First-principles data

the surface step CH2CCH2* + O* → CH2CCH* + OH* on the (0001) face of ruthenium was studied in rev-vdW-DF2, where its length of the breaking C-H bond in the transition state equals 1.54 Å, its r(H···O) of the newly forming bond in the transition structure equals 1.28 Å, its magnitude of the TS imaginary frequency with the slab atoms held fixed equals 1581 cm^-1, its Bader charge on the adsorbate in the transition state (net) equals -1.21 e and its ZPE(TS) − ZPE(reactant state) equals -0.13 eV.
The N interstitial (N_i) in diamond cubic silicon in Fd-3m, cubic (charge +1, C2v symmetry, local vibrational mode: the highest of 2, mainly a stretch of Si-N) was studied in r²SCAN, where its ν_harm(¹⁵N) − ν_harm(¹⁴N) for isotopic substitution of the defect N equals -20.6 cm^-1 and its ²⁸Si→³⁰Si isotope shift of the harmonic frequency for one Si atom 1.70 Å from the defect's N equals -8.7 cm^-1.
The reaction Mg-O + H2O → Mg-OH + H-O of one molecule with one Mg-O bond in MgAl2O4 with an amorphous structure (at one 2.27 Å bond picked for a low transition state, with the attacked Mg bonded to 5 O, and the leaving O to 2 Al and 2 Mg at angles of 86°, 89° and 127° to the bond, before the molecule comes) was studied in r²SCAN+rVV10 (remark: a learned potential made the glass), where its QTAIM charge of the attacked Mg center equals 1.70 e and its net atomic charge of the leaving O from Bader analysis equals -1.67 e.
the aqueous cleavage of the Si-Ge bond of SiH2F-GeH3 (a cluster model of SiGe) by HF (3 further explicit waters, etchant at 1 mol/L, associative path) was studied in ωB97M-V/SMD//B3LYP-D4 (remark: this method missed its lab check; ωB97M-V's barriers for Ge and SiGe are far above those from measured etch rates), where its overall free-energy barrier ΔG‡ (25 °C, largest climb from the reactants or any earlier minimum) equals 70.0 kJ mol⁻¹, its log10(k_Eyring/s⁻¹) per bond at 25 °C with 1 mol/L etchant equals 0.5 and its per-bond log_10(k_TST/L mol⁻¹ s⁻¹) at 25 °C in the dilute limit equals 0.5.
wurtzite AlN with Ca on 16.7% of the cation sites and Ti on 16.7% of the cation sites ((0001) film at +3% biaxial strain, one quasi-random Al32Ca8Ti8N48 cell, single domain) was studied in GGA-PBEsol (remark: the same calculation in r2SCAN+rVV10 missed its lab check), where its clamped-film piezoelectric coefficient d33,f along the film normal equals 15.01 pm/V.
gaseous TiCl(OEt)⁻ (doublet, anion of: chloro(ethoxo)titanium) was studied in r²SCAN-D4//ωB97X-D3(BJ), where its quartet–doublet electronic energy gap (E_Q − E_D) equals 0.13 eV.
the isolated neutral Zn–Pt diatomic system (unrestricted formalism, lowest electronic state obtained) was studied in scalar-relativistic r²SCAN, where its ⟨S²⟩ at 1.4 Å equals 0.00, its ⟨S²⟩ at 1.5 Å equals 0.00, its ⟨S²⟩ at 1.6 Å equals 0.00, its ⟨S²⟩ at 1.8 Å equals 0.00, its ⟨S²⟩ at 2 Å equals 0.00 and its ⟨S²⟩ at 2.2 Å equals 0.40.
Within rev-vdW-DF2, the reaction NH3* → NH2* + H* on Mo(110) precovered with 7.1 NH per nm² (1.12 nm² cell) (remark: this method missed its lab check on clean surfaces' barriers; the layer has a lower arrangement that the search missed; counts from the reactant's rearranged layer; the search may have missed a lower arrangement of the layer; any barrier to entering the layer is left out) is found to have a transition-state level on the energy profile, with the gas-phase reactant as zero of -0.09 eV.
Within HISS, Os on Ga's site in wurtzite GaN in P63mc (net spin 0 μB at charge +1 and 1 μB at charge 0) is found to have a configuration coordinate displacement ΔQ for the +1/0 transition of 1.98 amu^½ Å and a largest atomic displacement between the +1 and 0 charge states of 0.16 Å.
Within r²SCAN-D4//ωB97X-D3(BJ), the gas-phase dissociative electron attachment e⁻ + MoOCl(OtBu) → MoO(OtBu) + Cl⁻ (remark: not checked against measurements) is found to have a thermodynamic threshold energy at 0 K of 0.82 eV.
Within r²SCAN, an In atom (bonded to 5 O; 3.56 Å from the defect) at an O vacancy holding two H (charge +2; as one H on metal and a hydroxyl; the missing O was bonded to 3 In; nearest metals In at 2.1 Å, In at 2.2 Å, In at 2.9 Å, Zn at 3.5 Å and In at 3.6 Å) in In-Zn-O in the amorphous phase (In:Zn at. ratio 1:5) (remark: such values missed their lab check, which had only other elements; a learned potential made the glass; the sign means little, as η is near 1) is found to have a ¹¹⁵In quadrupole coupling C_Q (eQV_zz/h) of -153 MHz and a η (EFG) of 0.95.
Within r²SCAN+rVV10, O-deficient orthorhombic Pca2_1 Hf0.25Zr0.75O2 with uncompensated vacancies on 3.12% of the O sites (zero stress, one Zr24Hf8O62 special quasirandom structure (SQS)) is found to have an effective CN of Hf of 6.7, an average bond length of Hf of 2.128 Å, an effective CN of Zr of 6.5, an average bond length of Zr of 2.144 Å, an effective CN of O of 3.4 and an average bond length of O of 2.138 Å.
wurtzite Al0.83Sc0.17N alloyed with In at 4.17% of the cation sites (stress-free, Al38Sc8In2N48 SQS supercell, one configuration, monodomain) was studied in DFT-LDA (remark: not checked against measurements), where its e33 equals 2.01 C/m2, its e31 equals -0.73 C/m2, its e15 equals -0.34 C/m2 and its effective piezoelectric stress coefficient e31,f of a clamped film equals -1.67 C/m2.
Within r²SCAN+rVV10, polar orthorhombic (Pca21) HfO2 with Mg on 3.12% of the cation sites and compensating vacancies on 1.56% of the O sites ((001) film at +1% biaxial strain, one quasi-random Hf31MgO63 cell, single domain, axis 1 the long one and 3 along the polarization as counted from fluorite) is found to have an e33^clamped-ion of 0.56 C/m2, an internal-strain contribution to the piezoelectric constant e33 of -2.13 C/m2 and a clamped-ion elastic stiffness constant c33 of 438 GPa.
gaseous AlCl(PH3) (name: chloro(phosphine)aluminium) was studied in ωB97M-V without VV10//ωB97X-D3(BJ) (remark: not checked against measurements), where its static electronic polarizability (α_xx + α_yy + α_zz)/3 equals 12.9 Å³.
An O atom (bonded to 2 In, 1 Ga and 1 Zn at 2.08 to 2.12 Å) in amorphous InGaZnO4 of low density (4.75 g/cm³) (defect-free, quenched sample 6) was studied in r²SCAN (remark: such values missed their lab check; a learned potential made the glass), where its ¹⁷O quadrupolar coupling constant C_Q equals 2.87 MHz and its η (EFG) equals 0.48.
An O atom (bonded to 1 In and 2 Ga; 2.86 Å from the defect) at an O vacancy holding two H (charge +2; as one H on metal and a hydroxyl; the missing O was bonded to 2 In, 1 Ga and 1 Zn; nearest metals In at 2.0 Å, In at 2.2 Å, Ga at 2.2 Å, Zn at 2.9 Å and Ga at 3.4 Å) in amorphous In-Ga-Zn oxide (In:Ga:Zn = 3:1:2) was studied in LAK on r²SCAN geometries (remark: such values missed their lab check; a learned potential made the glass), where its ¹⁷O quadrupolar coupling constant C_Q equals 4.30 MHz.
Within PBEsol on rescaled r²SCAN geometries, a free-standing [100] NW (diameter 0.83 nm) of IrAl in Pm-3m, cubic (longitudinal transport at 300 K, one 12-atom Al6Ir6 unit per period) (remark: not checked against measurements) is found to have a Sharvin conductance of 6.96 G₀, a ballistic conductance normalised to cross-sectional area of 1.00 ×10¹⁵ S/m², an area-normalized ballistic conductance relative to bulk of 2.93 and a conductivity normalised by its bulk value at the same constant τ of 2.52.
The B interstitial (B_i) in monoclinic hafnia in P21/c, monoclinic (net magnetization 1 μB (q = +2), 0 μB (q = +1), metastable geometry for q = +1) was studied in HISS (remark: one charge is never the lowest (negative U); such barriers missed their lab check, and real ones can be far lower), where its classical electron capture barrier at charge +2 from the configuration coordinate diagram equals 0.10 eV and its E_b (Marcus), electron capture, q = +2 equals 0.06 eV.
Within r²SCAN on r²SCAN+rVV10 geometries, the reaction Si-O + HCl → Si-Cl + H-O of one molecule with one Si-O bond in amorphous SiO2 with one OH group per six Si atoms (Si36O75H6 model) (avg. over 3 typical bond sites) (remark: barely checked against measurements; the glass is a bond-switching model; probably about 0.2 eV too low, to judge by coupled cluster on molecules; at some sites the attacked bond doesn't fully break) is found to have a barrier height from the molecule's lowest-energy configuration adjacent to the bond of 1.85 eV.
Mg on W's site in WO3 in P21/c was studied in r²SCAN (remark: this charge state isn't settled), where its nearest-neighbour Mg–O distance, charge state +2 equals 1.86 Å, its Mg dopant offset from the lattice site at q = +2 equals 0.70 Å, its nearest-neighbour Mg–O distance, charge state +1 equals 1.87 Å, its Mg dopant offset from the lattice site at q = +1 equals 0.61 Å, its nearest-neighbour Mg–O distance, charge state -1 equals 1.92 Å and its Mg dopant offset from the lattice site at q = -1 equals 0.44 Å.
gaseous GeCl3(Me-amd) (name: trichloro(N,N'-dimethylacetamidinato)germane) was studied in ωB97X-D3(BJ), where its stockholder (Hirshfeld) charge on Ge equals 0.44 e, its Hirshfeld q_min(Cl) equals -0.21 e, its most positive stockholder (Hirshfeld) charge of any Cl atom equals -0.17 e and its Hirshfeld charge on the N,N'-dimethylacetamidinato ligand equals 0.11 e.
The reaction NH3(g) → NH2* + H* (dissociative adsorption; NH2 goes to the Ga atom and H to the N atom) at two bonded surface atoms (bare Ga and bare N) on clean GaN(10-10), with one Sc atom in the nearest like top site that isn't bonded to the site (1.32 nm² cell) was studied in transition-state theory on r²SCAN+rVV10 (remark: this method missed its lab check on barriers; the adsorbed state is at another site), where its log10(k/s⁻¹) from the adsorbed state at 700 °C equals 9.0, its log10(k/s⁻¹) from the adsorbed state at 900 °C equals 9.8 and its log10(k/s⁻¹) from the adsorbed state at 1100 °C equals 10.3.
Tetrakis(dimethylamido)hafnium adsorbed on a full inhibitor layer of 1,2,4-triazole (bound by triazole → C2H2N3* + ½ H2; 5.4 per nm²), less one molecule per cell, on bare Cu(111) (1.48 nm² cell, gas at 10 Pa) was studied in transition-state theory on optB88-vdW//r²SCAN+rVV10 (remark: not checked against measurements; a better pose may have been missed; the inhibitors move aside, over an unknown barrier; with estimated vibrations), where its log10 of the equilibrium site occupancy (fraction of sites) by the intact molecule at 250 °C, neglecting reactions equals -3.3.
Within PBEsol on r²SCAN geometries, Cu substituted at the W position in non-crystalline Ta40W35Si25 (average over sites) (remark: not checked against measurements; a learned potential made the glass; only 2 sites gave a value) is found to have an E_f of the substitutional defect relative to bulk Cu and bulk W of 0.20 eV.
nickel monosilicide in Pnma, orthorhombic (MnP-type cell with c > a > b, compressive load parallel to [001], lateral and shear stresses relaxed) was studied in r²SCAN, where its ε_trans along [100] at ε_axial = −10% equals -0.2 %.
Ni adatom on free-standing O-doped 1H-WS2 monolayer (one upper-face S replaced by O) was studied in rev-vdW-DF2 on r²SCAN+rVV10 geometries (remark: not checked against measurements), where its E_b(top→bottom) through the sheet, referenced to the landing site equals 4.06 eV and its E_a for penetration of the sheet from below, from the landing site equals 4.55 eV.
Within LAK on r²SCAN geometries, an H atom (neighbours Zn at 1.57 Å (which has 3 O), Zn at 1.74 Å (3 O); nearest O at 2.23 and 2.72 Å) at an O vacancy holding one H (charge -1; as H on metal; the missing O was bonded to 1 In, 1 Ga and 2 Zn; nearest metals Ga at 1.5 Å, In at 1.9 Å, Zn at 2.2 Å, In at 3.0 Å and In at 3.6 Å) in a-InGaZnO (In:Ga:Zn = 2:1:2) (remark: such values missed their lab check, which had only other elements; a learned potential made the glass; metals trap two of the electrons, and in HSE06 such forms are almost never as stable as charge +1) is found to have a ²H quadrupole coupling constant C_Q of 0.068 MHz and a η (EFG) of 0.58.
Within r²SCAN+rVV10, a free-standing (111) slab of polar orthorhombic (Pca21) ZrO2 with 5 cation layers (polar axis ∥ c, double-sided H2O adsorption at 1 per 46 Å² per face) (remark: not checked against measurements; it may have no barrier to the lower form; only metastable) is found to have a percentage change from bulk in the separation of cation layers 1 and 2 (labelled from the positively polarised face) of -1.3 %, a percentage change from bulk in the separation of cation layers 2 and 3 (labelled from the positively polarised face) of 0.9 %, a percentage change from bulk in the separation of cation layers 3 and 4 (labelled from the positively polarised face) of 1.0 % and a percentage change from bulk in the separation of cation layers 4 and 5 (labelled from the positively polarised face) of 0.5 %.
solid Rh(C8H8)(C5H5) (C8H8 has SMILES C1=CC=CC=CC=C1) (hypothetical P21/c molecular crystal with 4 formula units in the primitive cell, packing taken from the Co analog) was studied in rev-vdW-DF2, where its average Rh-C bond distance equals 2.197 Å, its shortest C···H contact between neighbouring molecules equals 2.60 Å, its closest intermolecular H···H contact equals 2.17 Å, its closest intermolecular C···C contact equals 3.50 Å and its shortest Rh···C contact between neighbouring molecules equals 4.09 Å.
Within r²SCAN, charge-compensated La/Ce co-doped polar orthorhombic Hf0.5Zr0.5O2 (Pca2_1) with La on 12.5% and Ce on 6.25% of cation sites and vacancies on 3.12% of O sites (zero stress, one Hf13Zr13La4Ce2O62 special quasirandom structure (SQS)) (remark: not checked against measurements; the polar phase is strongly distorted) is found to have a unit-cell dimension a of 5.295 Å, a unit-cell dimension along the b axis of 5.181 Å and a unit-cell dimension along the c axis of 5.186 Å.
the formation of the Bi(SH)⁺/SH⁻ ion pair in electron collisions with free Bi(SH)2 molecules was studied in r²SCAN-D4//ωB97X-D3(BJ) (remark: not checked against measurements), where its thermodynamic threshold energy at 0 K equals 7.60 eV.